First-principles data

Calculations on Nb$_{10}$CoRh intermetallic (No. 12) (biaxially strained by -3% in the (100) plane) with PBEsol yield a unit-cell edge length a of 9.383 Å, a b lattice parameter of 6.282 Å, a lattice constant c of 6.897 Å, a density ρ of 9.373 g/cm3, an average nearest-neighbor distance of 2.658 Å and a shortest Co–neighbor distance in the first coordination shell of 2.636 Å.
Calculations on Zn$_2$CdSSe$_2$ (No. 8) (uniaxially strained by +3% along [100]) with r²SCAN yield a unit-cell edge length a of 13.84 Å, a b lattice parameter of 4.007 Å, a lattice constant c of 5.691 Å, a density ρ of 5.049 g/cm3, an average nearest-neighbor distance of 2.431 Å and a shortest Cd–neighbor distance in the first coordination shell of 2.562 Å.
Calculations on MnSeF (No. 156) with r2SCAN+rVV10 yield a unit-cell edge length a of 3.376 Å, a lattice constant c of 5.303 Å, a density ρ of 4.850 g/cm3, an average nearest-neighbor distance of 2.275 Å, a shortest F–neighbor distance in the first coordination shell of 2.160 Å and a longest F–X distance (X = first-shell neighbor) of 2.160 Å.
Calculations on K$_2$NaBi intermetallic (No. 194) (biaxially strained by -2% in the (0001) plane) with HSE06 yield a unit-cell edge length a of 5.612 Å, a lattice constant c of 11.34 Å, a density ρ of 3.331 g/cm3, an average nearest-neighbor distance of 3.476 Å, a shortest K–neighbor distance in the first coordination shell of 3.711 Å and a longest K–X distance (X = first-shell neighbor) of 3.813 Å.
Calculations on gallium aluminum phosphide (GaAlP$_2$) (No. 115) (biaxially strained by +1% in the (001) plane) with r²SCAN yield a unit-cell edge length a of 3.903 Å, a lattice constant c of 5.408 Å, a density ρ of 3.199 g/cm3, an average nearest-neighbor distance of 2.373 Å, a shortest Ga–neighbor distance in the first coordination shell of 2.376 Å and a longest Ga–X distance (X = first-shell neighbor) of 2.376 Å.
With r²SCAN, we obtain for sodium scandium bismuth oxide (NaScBi$_2$O$_6$) (No. 146) (biaxially strained by -3% in the (0001) plane) a unit-cell edge length a of 5.436 Å, a lattice constant c of 16.01 Å, a density ρ of 7.078 g/cm3, an average nearest-neighbor distance of 2.106 Å, a shortest Bi–neighbor distance in the first coordination shell of 2.062 Å and a longest Bi–X distance (X = first-shell neighbor) of 2.458 Å.
With r²SCAN, we obtain for calcium cadmium aluminum oxide (CaCdAl$_8$O$_{14}$) (No. 5) (uniaxially strained by +1.5% along [010]) a unit-cell edge length a of 12.67 Å, a b lattice parameter of 9.004 Å, a lattice constant c of 5.405 Å, a density ρ of 3.317 g/cm3, an average nearest-neighbor distance of 1.797 Å and a shortest O–neighbor distance in the first coordination shell of 1.733 Å.
With r²SCAN, we obtain for Nb$_3$IrPt$_2$ intermetallic (No. 123) a unit-cell edge length a of 2.821 Å, a lattice constant c of 12.10 Å, a density ρ of 14.85 g/cm3 and an average nearest-neighbor distance of 2.800 Å.
With r²SCAN, we obtain for chalcopyrite InCuSe$_2$ a unit-cell edge length a of 5.803 Å, a lattice constant c of 11.67 Å, a density ρ of 5.683 g/cm3, an average nearest-neighbor distance of 2.472 Å and a shortest interatomic distance involving Cu of 2.422 Å. Experimentally, InCuSe2 (I-42d) has a = 5.782, c = 11.564 Å (chalcopyrite) and a density of 5.77 g/cm³ (chalcopyrite).
With r²SCAN, we obtain for Ga$_2$InPSb$_2$ (No. 8) a unit-cell edge length a of 7.412 Å, a b lattice parameter of 4.274 Å, a lattice constant c of 10.58 Å, a density ρ of 5.241 g/cm3, an average nearest-neighbor distance of 2.550 Å and a mean interatomic distance between indium and its 4 nearest neighbouring atoms of 2.755 Å.
With HSE06, we obtain for rubidium sodium hydride (RbNa$_2$H$_3$) (No. 71) (uniaxially strained by +1.5% along [001]) a unit-cell edge length a of 3.872 Å, a b lattice parameter of 4.747 Å, a lattice constant c of 12.18 Å, a density ρ of 1.996 g/cm3, an average nearest-neighbor distance of 2.439 Å and a shortest Na–neighbor distance in the first coordination shell of 2.301 Å.
With HSE06, we obtain for Cd$_2$Si$_2$PSbAs$_2$ (No. 5) (uniaxially strained by +2% along [010]) a unit-cell edge length a of 12.32 Å, a b lattice parameter of 6.081 Å, a lattice constant c of 5.967 Å, a density ρ of 4.878 g/cm3, an average nearest-neighbor distance of 2.408 Å and a shortest Cd–neighbor distance in the first coordination shell of 2.574 Å.
With HSE06, we obtain for In5P2As3 (Cm) (at 3 GPa) a unit-cell edge length a of 13.93 Å, a b lattice parameter of 4.201 Å, a lattice constant c of 10.28 Å, a density ρ of 5.463 g/cm3, an average nearest-neighbor distance of 2.547 Å and a shortest In–neighbor distance in the first coordination shell of 2.524 Å.
Calculations on ZrHfCa$_2$SbP$_3$ (No. 6) (biaxially strained by -0.5% in the (001) plane) with r²SCAN yield a unit-cell edge length a of 6.796 Å, a b lattice parameter of 3.897 Å, a lattice constant c of 7.207 Å, a density ρ of 5.173 g/cm3, an average nearest-neighbor distance of 2.728 Å and a shortest Hf–neighbor distance in the first coordination shell of 2.611 Å.
Calculations on Be2SSe (I-42d) with r²SCAN yield a unit-cell edge length a of 5.019 Å, a lattice constant c of 10.03 Å, a density ρ of 3.392 g/cm3, an average nearest-neighbor distance of 2.148 Å, a shortest Se–neighbor distance in the first coordination shell of 2.227 Å and a longest Se–X distance (X = first-shell neighbor) of 2.227 Å.
Calculations on InAlTe3 (Cc) with HSE06 yield a unit-cell edge length a of 7.468 Å, a b lattice parameter of 13.20 Å, a lattice constant c of 7.380 Å, a density ρ of 4.989 g/cm3, an average nearest-neighbor distance of 2.632 Å and a β (conventional cell) of 106.2 degrees.
Calculations on SiC (No. 44) with r²SCAN yield a unit-cell edge length a of 3.068 Å, a b lattice parameter of 5.636 Å, a lattice constant c of 5.220 Å, a density ρ of 2.951 g/cm3, an average nearest-neighbor distance of 1.753 Å and a shortest Si–neighbor distance in the first coordination shell of 1.879 Å. Measurements on SiC (phase not stated) find a density of 3.16 g/cm³ (293 K, high purity).
Calculations on nickel platinum oxide (NiPtO$_3$) (No. 148) with r²SCAN yield a unit-cell edge length a of 5.154 Å, a lattice constant c of 13.68 Å, a density ρ of 9.551 g/cm3 and an average nearest-neighbor distance of 1.993 Å.
Calculations on tantalum tungsten molybdenum carbide (Ta$_2$WMo$_2$C$_5$) (No. 156) with r²SCAN yield a unit-cell edge length a of 2.960 Å, a lattice constant c of 14.23 Å, a density ρ of 12.27 g/cm3 and an average nearest-neighbor distance of 2.203 Å.
With r²SCAN, we obtain for Cu$_2$Sr$_2$SSeF$_2$ (No. 99) a unit-cell edge length a of 3.991 Å, a lattice constant c of 8.773 Å, a density ρ of 5.365 g/cm3 and an average nearest-neighbor distance of 2.444 Å.
With r²SCAN, we obtain for chromium arsenide (CrAs$_2$) (No. 12) (uniaxially strained by +3% along [001]) a unit-cell edge length a of 8.891 Å, a b lattice parameter of 3.173 Å, a lattice constant c of 7.620 Å, a density ρ of 7.268 g/cm3, an average nearest-neighbor distance of 2.457 Å and a shortest Cr–neighbor distance in the first coordination shell of 2.449 Å.
With PBEsol, we obtain for titanium niobium nitride (Ti$_3$NbN$_4$) (No. 221) a unit-cell edge length a of 4.257 Å, a density ρ of 6.296 g/cm3 and an average nearest-neighbor distance of 2.129 Å.
With r²SCAN, we obtain for InGa2PAs2 (Cm) a unit-cell edge length a of 13.46 Å, a b lattice parameter of 4.044 Å, a lattice constant c of 5.755 Å, a density ρ of 5.096 g/cm3, an average nearest-neighbor distance of 2.433 Å and a β (conventional cell) of 115.2 degrees.
Calculations on ZrIn$_6$ intermetallic (No. 225) with r²SCAN yield a unit-cell edge length a of 8.906 Å, a density ρ of 7.336 g/cm3 and an average nearest-neighbor distance of 3.149 Å.